DFT results

YCu4Ga (#65) by DFT (r2SCAN) => volume 15.0 Å³ per atom
Li3Ni3FeO8 (P-1) by r2SCAN+U => volume 9.1 Å³ per atom
KOCN (Ima2) by DFT (r2SCAN) => volume 15.9 Å³ per atom
CeZnPN (R-3m) by DFT (r2SCAN) => volume 17.2 Å³ per atom